First-principles data

HSE06 ΔSCF on r²SCAN geometries gives an O atom (neighbours Ga at 1.83 Å (which has 4 O), Ga at 1.87 Å (4 O), In at 2.16 Å (5 O); 2.41 Å from the defect) at an O vacancy (charge +2; the missing O was bonded to 3 In and 1 Ga; nearest metals In at 2.2 Å, In at 2.3 Å, Ga at 2.3 Å, In at 2.7 Å and In at 3.4 Å) in amorphous phase of InGaZnO4 (270 K/ps quench) (remark: not checked against measurements; a learned potential made the glass; the structure isn't a minimum in HSE06; without the cell's charged background, about 0.2 eV higher per unit of positive charge) an O 1s BE shift vs. mean O BE of the defect-free film of 1.44 eV.
PBEsol ΔSCF on r²SCAN geometries predicts that an O atom (bonded to 2 Hf at 2.03 to 2.04 Å and 1 Ta at 2.14 Å; 2.1 Å into the monoclinic HfO2(001) from the electrode's outer plane) in a stack of m-phase HfO2(001) contacted on both sides by TaC(001) (remark: atoms' shifts narrowly missed their lab check; one small model of the interface; the shift's zero is unsure by a few tenths of an eV) has an oxygen 1s binding energy minus its average over the monoclinic HfO2(001) region 3 to 5.5 Å away from the metal of -0.66 eV, an initial-state O 1s CLS vs. the mean line in m-HfO2(001) 3–5.5 Å from the metal of -0.38 eV and a core-hole screening contribution to the O 1s binding-energy shift, referenced to the mean line in monoclinic HfO2(001) between 3 and 5.5 Å from the metal of -0.28 eV.
r²SCAN ΔSCF on r²SCAN+rVV10 geometries gives an O atom (bonded to H and C, and to Ti of the surface) of intact adsorbed CF3COOH on bare (100) face of TiN (coverage 0.86 per nm²) (remark: not checked against measurements; at best metastable, as a reacted form is lower) an O 1s BE shift (adsorbate-free surface WF added, ref. O bound to H and C in CF3COOH gas) of -4.90 eV, an initial-state part of the O 1s shift (relative to O bonded to H and C in gaseous CF3COOH, after adding the adsorbate-free surface's work function) of -1.82 eV and a final-state (screening) part of the O 1s shift (relative to O bonded to H and C in gaseous CF3COOH, after adding the adsorbate-free surface's work function) of -3.08 eV.
LAK ΔSCF on r²SCAN geometries predicts that an O atom (neighbours Zn at 2.00 Å (which has 4 O), Zn at 2.04 Å (4 O), Zn at 2.05 Å (4 O), In at 2.11 Å (4 O)) in amorphous InGaZnO_x (In/Ga/Zn molar ratio 4/2/3) (defect-free, quenched sample 4) (remark: not checked against measurements; a learned potential made the glass) has an O 1s BE shift vs. mean O BE of the defect-free film of 0.20 eV.
HSE06 ΔSCF gives an O atom (bonded to 2 In at 1.97 to 2.01 Å and 1 Zn at 1.98 Å; 3.7 Å from the defect's centre; 1.0 Å into the amorphous InGaZnO4 from the interface) at an O vacancy with added H (charge +2; spin moment 1 μB; 1.4 Å into the amorphous InGaZnO4 from the interface) in a stack of amorphous InGaZnO4 capped with amorphous SiO2 (remark: atoms' shifts narrowly missed their lab check; one small model of the interface; the mean of any spin-split line; includes a wider rearrangement of the stack; atoms move off their sites; the passivant doesn't stay bonded at the defect) an O 1s core-level shift relative to the same atom in the defect-free structure of 0.35 eV.
HSE06 ΔSCF on r²SCAN+rVV10 geometries predicts that an O atom (in a molecule with no bond to the surface; bonded to C; accepting an H bond from O) of intact adsorbed HCOOH on silylated SiO2 (α-cristobalite, (101) face) with 2.4 –OSi(CH₃)₃ and 2.4 residual OH per nm² (coverage 0.61 per nm²) (remark: not checked against measurements; one of several forms of this termination; at best metastable, as a reacted form is lower) has an O 1s binding energy shift relative to O bonded to C in gas-phase HCOOH of -1.40 eV.
HSE06 ΔSCF on r²SCAN geometries predicts that an O atom (neighbours Ga at 1.85 Å (which has 4 O), Ga at 1.98 Å (5 O), In at 2.13 Å (5 O); 3.13 Å from the defect) at an O vacancy (charge 0; the missing O was bonded to 4 In; nearest metals In at 1.9 Å, In at 2.1 Å, In at 2.2 Å, Ga at 3.3 Å and In at 3.6 Å) in non-crystalline In-Ga oxide of metal composition In:Ga = 1:2 (remark: not checked against measurements; a learned potential made the glass) has an O 1s BE shift vs. mean O BE of the defect-free film of -0.26 eV.
PBEsol ΔSCF on r²SCAN geometries gives a vacancy of Y next to interstitial H in cubic Y2O3 (Ia-3) (charge -2, on the Y site with 6 O at 2.25 to 2.33 Å, atom: O with 3 Y at 2.13 to 2.22 Å, 2.6 Å from the defect) (remark: such values missed their lab check) a ΔEB(O 1s) relative to the perfect crystal of -1.23 eV.
r²SCAN ΔSCF predicts that a random atom in amorphous InGaZnO_x (In/Ga/Zn molar ratio 2/1/2) (defect-free) (remark: not checked against measurements; a learned potential made the glass) has an average O 1s BE shift for the 4 sites with 2 Ga and 1 Zn nearest neighbors (vs. the O mean in the defect-free film) of 0.18 eV, an average O 1s BE shift for the 3 sites with 1 Ga and 3 Zn nearest neighbors (vs. the O mean in the defect-free film) of 0.20 eV, an average O 1s BE shift for the 5 sites with 2 In and 2 Zn nearest neighbors (vs. the O mean in the defect-free film) of 0.00 eV, an average O 1s BE shift for the 4 sites with 3 In and 1 Zn nearest neighbors (vs. the O mean in the defect-free film) of -0.13 eV, a mean O 1s core-level binding-energy shift over the 4 sites bonded to 1 In, 1 Ga and 1 Zn (relative to the O mean in the defect-free film) of -0.14 eV and a Zn 2p XPS binding-energy shift from the element's mean in the defect-free film (8-site average) of 0.02 eV.
HSE06 ΔSCF on r²SCAN geometries gives an O atom (of a hydroxyl; neighbours Ga at 1.88 Å (which has 4 O), In at 2.13 Å (5 O); H at 0.972 Å; 0.97 Å from the defect) at interstitial H (charge -1; as a hydroxyl; nearest metals Ga at 2.3 Å, In at 2.7 Å, Ga at 2.9 Å, In at 2.9 Å and Ga at 2.9 Å) in amorphous InGaZnO_x (In/Ga/Zn molar ratio 2/2/1) (remark: a learned potential made the glass; metals trap two of the electrons, and in HSE06 such forms are almost never as stable as charge +1; without the cell's charged background, about 0.2 eV higher per unit of positive charge) an O 1s BE shift vs. mean O BE of the defect-free film of 2.17 eV.
r²SCAN ΔSCF on r²SCAN+rVV10 geometries predicts that an O atom (in C8H10O2Ru; bonded to C, and to 2 Mo of the surface; one of 2 alike) of the adsorbed product of the step Ru(dmbd)(CO)3 → Ru(dmbd)(CO)2* + CO* (dmbd = 2,3-dimethylbutadiene) on bare Mo(110) slab (coverage 0.89 per nm²) (remark: not checked against measurements; the product may have lower forms) has a work-function-corrected O 1s binding-energy shift (φ of the adsorbate-free surface added) relative to C-bound O in the free Ru(dmbd)(CO)3 molecule of -3.29 eV, an initial-state part of the O 1s shift (relative to O bonded to C in gaseous Ru(dmbd)(CO)3, after adding the adsorbate-free surface's work function) of -0.20 eV and a final-state (screening) part of the O 1s shift (relative to O bonded to C in gaseous Ru(dmbd)(CO)3, after adding the adsorbate-free surface's work function) of -3.09 eV.
r²SCAN ΔSCF gives an O atom (of a hydroxyl; neighbours Zn at 2.06 Å (which has 4 O), In at 2.30 Å (6 O), In at 2.37 Å (6 O); H at 0.970 Å; 0.97 Å from the defect) at interstitial H (charge -1; as a hydroxyl; nearest metals Zn at 2.7 Å, In at 2.7 Å, In at 2.8 Å, Zn at 2.8 Å and In at 3.0 Å) in non-crystalline In-Zn oxide of metal composition In:Zn = 1:1 (remark: a learned potential made the glass; it may ionize in a larger cell; metals trap two of the electrons, and in HSE06 such forms are almost never as stable as charge +1; includes a lasting rearrangement of the glass; without the cell's charged background, about 0.2 eV higher per unit of positive charge) an O 1s BE shift vs. mean O BE of the defect-free film of 1.48 eV.